Computed values

With PET-OMat-S (machine-learned potential), we obtain for V$_2$In$_2$C in P6$_3$/mmc a G$_H$ of 64.03 GPa, a Young's modulus (Voigt–Reuss–Hill average) of 160.6 GPa, an elastic constant C$_{11}$ of 195.6 GPa, an elastic constant C$_{12}$ of 49.57 GPa, an elastic constant C$_{13}$ of 62.20 GPa and an elastic constant C$_{33}$ of 246.7 GPa.
Calculations on CoFe$_6$Ni$_7$ in P4/mmm with PET-OMat-S (machine-learned potential) yield a G$_H$ of 85.87 GPa, a Young's modulus (Voigt–Reuss–Hill average) of 221.1 GPa, an elastic constant C$_{11}$ of 333.4 GPa, an elastic constant C$_{12}$ of 32.03 GPa, an elastic constant C$_{13}$ of 139.6 GPa and an elastic constant C$_{33}$ of 281.0 GPa.